Ca4Cd2In2Te in I4/mmm, wavelength: 800, thickness: 10 | DFT-PBE | smallest principal plasma frequency ħω_p: 1.69 eV | reflectance R at λ = 800 nm: 71 % | −ε1/ε2 at 800 nm: 0.61 | L* value: 82 | redness (a*): 4 | CIE b*: 4
thallium calcium chloride (TlCaCl3) in Pnma, No. 62 | r2SCAN+rVV10 | calculated minimum vertical gap between the valence and conduction bands: 4.83 eV
BaBiS2F in P21/m, No. 11 | r2SCAN+rVV10 | ΔEf: -2.01 eV atom⁻¹
LaAcRu4 in F-43m | DFT (r2SCAN) | ΔEf: -0.01 eV atom⁻¹
GeP2 in Cmc21, No. 36 | DFT (r2SCAN) | calculated bandgap: 1.59 eV
La4Si3 in I-43d | a learned potential | energy above this phase of the lowest-lying other polymorph found by crystal structure prediction (both optimised with a machine-learned force field): 45 meV/atom
Sr2PdC3 in P-3m1 | DFT (r2SCAN) | highest zone-centre vibrational wavenumber excluding the longitudinal-optical (LO) shift: 1405 1/cm | minimum optical vibrational frequency: 26 1/cm | root mean square phonon frequency ω_rms: 682 1/cm
RbNbOCl4 in C2, No. 5 | HSE06+D3 | calculated bandgap: 3.78 eV
Y2CS in R-3m, No. 166 | DFT (r2SCAN) | electronic contribution to the dielectric constant: 14.81 | minimum optical phonon frequency at q = 0: 137 1/cm | wavenumber of the highest vibrational mode at the Brillouin zone center with TO–LO splitting: 535 1/cm
NaAg2PS4 in I-42m, No. 121 | DFT (r2SCAN) | density: 3.68 g/cm^3 | energy above the convex hull of competing phases: 0 meV/atom | cohesion energy: 3.28 eV atom⁻¹
YbCdPb in P63mc | DFT (r2SCAN) | magnetic moment: 0.00 μB per atom
PbBr2 in Fm-3m | DFT (r2SCAN) | mh* along the heaviest direction: 1.14 m_0 | separation ΔE between the top valence band and the next lower band at the hole band edge: 0.20 eV | smallest vertical gap to the next band up among states near the conduction band edge: 0.79 eV | minimum VB1–VB2 splitting over states near the VBM: 0.03 eV | average effective mass of the heavier carrier (r2SCAN): 1.14 m_0 | ⟨m*⟩(heavier carrier)/⟨m*⟩(lighter carrier) in r2SCAN: 2.75
Sc-V-Pt compound ScVPt in F-43m, No. 216 | DFT-PBE | ΔEf: -0.31 eV atom⁻¹
Ba-Au compound BaAu2 in P6/mmm, No. 191 | DFT (r2SCAN) | density: 10.36 g/cm^3 | energy above the convex hull of competing phases: -63 meV/atom | cohesion energy: 3.78 eV atom⁻¹ | DOS at the Fermi level: 0.29 per eV per atom
NiCoF6 in R-3 | r2SCAN+U | volume per atom: 10.9 A^3/atom
Hf(CN2)2 in Pn-3m, No. 224 | r2SCAN+rVV10 (remark: without LO-TO splitting) | highest-frequency Γ mode without LO–TO splitting: 2298 1/cm
Cu2P2SeS in P21, No. 4 | DFT (r2SCAN) | total (electronic + ionic) dielectric constant: 15.2
rubidium thallium indium bromide (RbTl2In2Br5) in P2, No. 3 | hybrid DFT (HSE06) | calculated bandgap: 2.57 eV
CsYTe2 in R-3m | a fit to the RPA's screening (on r2SCAN's bands) | range-separation parameter of the model dielectric function: 1.15 Å⁻¹
L21 YCu2In | phonons alone in PBEsol, at 300 K | electron MFP at room temperature: 9.4 nm
CeRuAsN in P4/nmm, No. 129 | DFT (r2SCAN) | density: 7.99 g/cm^3 | energy above the convex hull of competing phases: -106 meV/atom | cohesion energy: 5.65 eV atom⁻¹ | DOS at the Fermi level: 0.32 per eV per atom
Li-In compound Li2In3 in I41/amd, No. 141 | DFT (r2SCAN) | smallest principal plasma frequency ħω_p: 4.91 eV | solar absorptivity of a planar surface: 43 % | −ε1/ε2 at 532 nm: 0.00 | reflectance R at λ = 532 nm: 47 % | T_vis (daylight, 10 nm thick film): 29 % | reflectance difference between polarizations at 532 nm: 5 points
WOBr3 in Immm, No. 71 | r2SCAN+D4 | density: 5.67 g/cm^3; vs measured: WOBr3 (phase not stated): density = 5.87 g/cm³
BaSnGe4 in P6/mmm | DFT (r2SCAN) | solar absorptivity of a planar surface: 28 % | −ε1/ε2 at 800 nm: 1.49 | reflectance R at λ = 800 nm: 72 % | T_vis (daylight, 10 nm thick film): 25 %
lithium titanium nitride (Li2Ti4N5) in P-3m1, No. 164 | r2SCAN with the coupling to phonons | γ (r2SCAN): 15.18 mJ/(mol K²)
sodium mercury iodide (NaHgI) in P4/nmm, No. 129 | r2SCAN+rVV10 | volume per atom: 31.4 A^3/atom
Li-Sn-Bi compound LiSnBi in F-43m, No. 216 | DFT (r2SCAN) | ΔEf: -0.16 eV atom⁻¹
Zr-Ir-Sn compound ZrIrSn in P-62m, No. 189 | r2SCAN+rVV10 | magnetic moment: 0.00 μB per atom
mercury cadmium selenide (HgCdSe2) in P3m1, No. 156 | DFT (r2SCAN) | volume per atom: 29.2 A^3/atom
Rh-Pd-Be compound RhPdBe2 in Cmcm, No. 63 | DFT (r2SCAN) | magnetic moment: 0.00 μB per atom
Au2P3 in C2/m | DFT (r2SCAN) | magnetic moment: 0.00 μB per atom
Ca-Cd-In compound CaCd2In in P4/mmm, No. 123, wavelength: 633, thickness: 10 | DFT-PBEsol | smallest principal plasma frequency ħω_p: 6.94 eV | reflectance R at λ = 633 nm: 82 % | −ε1/ε2 at 633 nm: 1.84 | L* value: 92 | redness (a*): 0.00 | CIE b*: 3